First-principles data

monoclinic (P21/c) Hf0.5Zr0.5O2 with Ce on 6.25% of the cation sites, clamped to the polar phase's (001) plane at +3% biaxial strain, in its own lowest orientation, one quasi-random Hf15Zr15Ce2O64 cell by r²SCAN+rVV10 (remark: not checked against measurements) => film energy relative to the polar orthorhombic phase (Pca2_1) film -88.7 meV per formula unit
ZrO$_2$ (polar orthorhombic Pca2₁) doped with Gd on 12.5% of the cation sublattice and charge-balanced by vacancies on 3.12% of O sites, clamped to the polar phase's (111) plane at 0% biaxial strain, in its own lowest orientation, one quasi-random Zr28Gd4O62 cell by r²SCAN+rVV10 (remark: not checked against measurements; a more distorted form of the stress-free polar phase is lower) => film energy relative to the polar orthorhombic phase (Pca2_1) film 0.0 meV per formula unit
P21/c HfO$_2$ with 6.25% of the cations replaced by Y, charge-balanced by O vacancies at 1.56% site concentration, clamped to the polar phase's (001) plane at -3% biaxial strain, in its own lowest orientation, one quasi-random Hf30Y2O63 cell by LDA (remark: not checked against measurements) => film energy relative to the polar orthorhombic phase (Pca2_1) film -24.9 meV per formula unit
Hf$_{0.5}$Zr$_{0.5}$O$_2$ with the tetragonal P42/nmc structure, clamped to the polar phase's (101) plane at +2% biaxial strain, in its own lowest orientation, one quasi-random Hf16Zr16O64 cell by LDA (remark: the same calculation in r2SCAN+rVV10 missed its lab check; the tetragonal cell is distorted, and is tetragonal only on average) => film energy relative to the polar orthorhombic phase (Pca2_1) film 28.7 meV per formula unit
Er-substituted Pbca Hf$_{0.5}$Zr$_{0.5}$O$_2$ (antipolar orthorhombic), Er/(all cations) = 6.25%, compensating O vacancy site fraction = 1.56%, clamped to the polar phase's (001) plane at -2% biaxial strain, in its own lowest orientation, one quasi-random Hf15Zr15Er2O63 cell by LDA (remark: not checked against measurements) => film energy relative to the polar orthorhombic phase (Pca2_1) film -43.5 meV per formula unit
P21/c ZrO$_2$ with 12.5% of the cations replaced by Al, charge-balanced by O vacancies at 3.12% site concentration, clamped to the polar phase's (111) plane at +2% biaxial strain, in its own lowest orientation, one quasi-random Zr28Al4O62 cell by r²SCAN+rVV10 (remark: not checked against measurements; the polar phase is strongly distorted) => film energy relative to the polar orthorhombic phase (Pca2_1) film 15.6 meV per formula unit
orthorhombic antipolar polymorph of ZrO$_2$ with Pbca symmetry, clamped to the polar phase's (011) plane at 0% biaxial strain, in its own lowest orientation by r²SCAN+rVV10 (remark: not checked against measurements) => film energy relative to the polar orthorhombic phase (Pca2_1) film -13.4 meV per formula unit
t-phase HfO$_2$ (P42/nmc) with 12.5% Sc (cation-site basis) and 3.12% compensating O vacancies (O-site basis), clamped to the polar phase's (001) plane at 0% biaxial strain, in its own lowest orientation, one quasi-random Hf28Sc4O62 cell by LDA (remark: the same calculation in r2SCAN+rVV10 missed its lab check; the tetragonal cell is distorted, and is tetragonal only on average) => film energy relative to the polar orthorhombic phase (Pca2_1) film 10.0 meV per formula unit
monoclinic (P21/c) ZrO2 with Sr on 6.25% of the cation sites and compensating vacancies on 3.12% of the O sites, clamped to the polar phase's (001) plane at +2% biaxial strain, in its own lowest orientation, one quasi-random Zr30Sr2O62 cell by PBEsol (remark: not checked against measurements; the monoclinic phase is strongly distorted) => film energy relative to the polar orthorhombic phase (Pca2_1) film -44.7 meV per formula unit
non-polar orthorhombic (Pbcn) Hf0.5Zr0.5O2 with Al on 6.25% of the cation sites and Ta on 6.25% of the cation sites, clamped to the polar phase's (001) plane at 0% biaxial strain, in its own lowest orientation, one quasi-random Hf14Zr14Al2Ta2O64 cell by HSE06 on r²SCAN+rVV10 geometries (remark: not checked against measurements) => film energy relative to the polar orthorhombic phase (Pca2_1) film 12.5 meV per formula unit
tetragonal (P42/nmc) Hf0.5Zr0.5O2 with Ti on 12.5% of the cation sites, clamped to the polar phase's (001) plane at -2% biaxial strain, in its own lowest orientation, one quasi-random Hf14Zr14Ti4O64 cell by r²SCAN+rVV10 (remark: this method missed its lab check; the tetragonal cell is distorted, and is tetragonal only on average) => film energy relative to the polar orthorhombic phase (Pca2_1) film 11.2 meV per formula unit
tetragonal-phase Hf$_{0.5}$Zr$_{0.5}$O$_2$ (P42/nmc) with substitutional nitrogen on 3.12% of the anion sublattice and 1.56% of oxygen sites left empty as compensating vacancies, clamped to the polar phase's (111) plane at -2% biaxial strain, in its own lowest orientation, one quasi-random Hf16Zr16O61N2 cell by LDA (remark: the same calculation in r2SCAN+rVV10 missed its lab check) => film energy relative to the polar orthorhombic phase (Pca2_1) film -5.3 meV per formula unit
tetragonal (P42/nmc) HfO2 with La on 6.25% of the cation sites and compensating vacancies on 1.56% of the O sites, clamped to the polar phase's (111) plane at +2% biaxial strain, in its own lowest orientation, one quasi-random Hf30La2O63 cell by r²SCAN (remark: the same calculation in r2SCAN+rVV10 missed its lab check; the tetragonal cell is distorted, and is tetragonal only on average) => film energy relative to the polar orthorhombic phase (Pca2_1) film 12.4 meV per formula unit
Y-substituted Pbca Hf$_{0.5}$Zr$_{0.5}$O$_2$ (antipolar orthorhombic), Y/(all cations) = 12.5%, compensating O vacancy site fraction = 3.12%, clamped to the polar phase's (111) plane at 0% biaxial strain, in its own lowest orientation, one quasi-random Hf14Zr14Y4O62 cell by r²SCAN (remark: not checked against measurements) => film energy relative to the polar orthorhombic phase (Pca2_1) film -1.8 meV per formula unit
tetragonal (P42/nmc) ZrO2 with Ga on 6.25% of the cation sites and compensating vacancies on 1.56% of the O sites, clamped to the polar phase's (111) plane at +3% biaxial strain, in its own lowest orientation, one quasi-random Zr30Ga2O63 cell by HSE06 on r²SCAN+rVV10 geometries (remark: the same calculation in r2SCAN+rVV10 missed its lab check; the polar phase is strongly distorted; the tetragonal cell is distorted, and is tetragonal only on average) => film energy relative to the polar orthorhombic phase (Pca2_1) film -3.2 meV per formula unit
Zn-substituted Pbca ZrO$_2$ (antipolar orthorhombic), Zn/(all cations) = 3.12%, compensating O vacancy site fraction = 1.56%, clamped to the polar phase's (001) plane at 0% biaxial strain, in its own lowest orientation, one quasi-random Zr31ZnO63 cell by r²SCAN+rVV10 (remark: not checked against measurements) => film energy relative to the polar orthorhombic phase (Pca2_1) film -8.2 meV per formula unit